Im-3m Mo(100) on I-42m Zr3GeO8(001) by r2SCAN+rVV10 with HSE06 band edges (remark: this method failed a lab check: a barrier's change between two metals on one substrate) -> Schottky barrier Φ_n 1.45 eV, Schottky barrier Φ_p 4.27 eV
NiSi(212)/Si(001) interface with Sb substituted for Si, 1.69×10¹⁴ cm⁻² by HSE (remark: the contact is strongly strained; the reference site may not be converged; a lone dopant may differ; an idealized interface; the same calculation in r2SCAN failed its lab check) -> solute segregation energy ΔE_seg referenced to a bulk-like site in Si -1.05 eV, interfacial segregation energy relative to bulk NiSi -1.11 eV, E(impurity in NiSi) − E(impurity in Si) 0.07 eV
Pb(001) on Ca-ended CaZrO3(010) (orthorhombic perovskite structure) by r2SCAN+rVV10 -> equilibrium interfacial distance d_0 2.70 angstrom
amorphous Ti0.6Tb0.4O1.8 on GaN by r2SCAN with hybrid band edges (remark: a learned potential made the glass; this method failed a lab check: barrier for electrons; 4f levels left out) -> CBO (Ti0.6Tb0.4O1.8 relative to GaN) 1.05 eV
I4mm BaSrTi2O6(100) [perovskite (110)] on R-3c LaAlO3(10-14) by r2SCAN+rVV10 -> ideal work of separation (W_sep) 3.48 J/m², shortest distance across the interface 1.90 angstrom, interface dipole -0.39 eV
interface between Al(111) and anatase-structured TiO2(101) by r2SCAN+rVV10 with HSE06 band edges -> Schottky barrier Φ_n 0.06 eV
Ti5Si3(10-10)/Sn(101) interface by r2SCAN+rVV10 -> ideal work of separation (W_sep) 2.82 J/m², shortest distance across the interface 2.67 angstrom, V_CPD -0.53 eV
SnP3/4H-SiC(0001) Schottky contact by r²SCAN -> areal energy density of the interface 1.39 J/m²
CaAu5/ZnSe(001) Schottky contact by r²SCAN -> areal energy density of the interface -0.39 J/m²
LaxBi1−xLuO3 (x = 0.5)/SrxPb1−xZrO3 (x = 0.5) heterostructure grown on La0.5Bi0.5LuO3(001) by a dielectric-dependent hybrid+SOC (remark: this method failed a lab check: barrier for electrons) -> conduction band discontinuity ΔE_c (positive if higher in Sr0.5Pb0.5ZrO3) 0.665 eV
InxGa1−xSb (x = 0.3125)/In0.3125Al0.6875As0.125Sb0.875 heterostructure grown on AlSb(110) by HSE06+SOC -> conduction band discontinuity ΔE_c (positive if higher in In0.3125Al0.6875As0.125Sb0.875) 0.597 eV, valence band discontinuity ΔE_v (positive if higher in In0.3125Ga0.6875Sb) 0.396 eV, calculated E_g(In0.3125Ga0.6875Sb) 0.331 eV, calculated E_g(In0.3125Al0.6875As0.125Sb0.875) 1.324 eV
Ti(10-10)/CaZn2As2(10-11) interface by r2SCAN+rVV10 -> shortest distance across the interface 2.48 angstrom, interface dipole 0.54 eV
trigonal SiO2(01-11)/hexagonal CdSe(11-20) interface by r2SCAN+rVV10 -> ideal work of separation (W_sep) 0.17 J/m², shortest distance across the interface 2.08 angstrom, interface dipole 0.10 eV
WSeS on Mo0.75W0.25Se2 by r2SCAN+rVV10 with HSE06 band edges (remark: this method failed a lab check: barrier for holes) -> valence band discontinuity ΔE_v (positive if higher in Mo0.75W0.25Se2) 0.357 eV
MgS/Ge on GaAs(110) by HSE06+SOC (remark: this method failed a lab check: barrier for electrons) -> conduction band discontinuity ΔE_c (positive if higher in Ge) -0.507 eV
Zr2Cu on AlGaN2(000-1) by r2SCAN with HSE06 band edges (remark: this method failed its lab check) -> Schottky barrier Φ_n 0.59 eV, Schottky barrier Φ_p 3.59 eV
Nb5Te4(100)/Zr(10-11) interface by r2SCAN+rVV10 -> ideal work of separation (W_sep) 1.66 J/m², shortest distance across the interface 2.76 angstrom, V_CPD 0.17 eV
CuGaTe2(110)/CuInSe2(110) interface by r2SCAN+rVV10 with HSE06 band edges -> valence band discontinuity ΔE_v (positive if higher in CuGaTe2) 0.50 eV
ZrPt3/O-terminated diamond(100) Schottky contact by r2SCAN with HSE06 band edges (remark: this method failed its lab check) -> Schottky barrier Φ_n 3.36 eV, Schottky barrier Φ_p 1.94 eV
Co2AlSi2(0001)/Zn(0001) interface by r2SCAN+rVV10 -> ideal work of separation (W_sep) 1.52 J/m², shortest distance across the interface 2.46 angstrom, V_CPD 0.90 eV
PtAl2/O-terminated diamond(100) Schottky contact by r2SCAN with HSE06 band edges (remark: this method failed its lab check) -> Schottky barrier Φ_n 2.75 eV, Schottky barrier Φ_p 2.55 eV
interface between NiAl(110) and PtSi(011) by r2SCAN+rVV10 (remark: this method failed its lab check) -> separation work 2.39 J/m², W_adh (upper limit 2 × metal surface energy) 2.39 J/m², equilibrium contact angle 79 °
Cr3Si/AlN(000-1) Schottky contact by r2SCAN with HSE06 band edges (remark: this method failed its lab check) -> Schottky barrier Φ_n 2.40 eV, Schottky barrier Φ_p 3.20 eV
PbZr0.25Sn0.75O3/LaScO3 on SrSnO3(001) by a dielectric-dependent hybrid+SOC (remark: this method failed a lab check: barrier for electrons) -> conduction band discontinuity ΔE_c (positive if higher in LaScO3) 2.323 eV